Computed values

Q: What does r2SCAN+rVV10 shifted to the HSE06 gap give for Tl₂InGaCl₆ in R3̄?
A: The static refractive index n(0) is 2.03, the ε∞ is 4.14, the 589 nm refractive index is 2.13, the Δn (long-wavelength limit) is 0.058, the double refraction for 589 nm light is 0.078 and the Abbe number Vd is 14.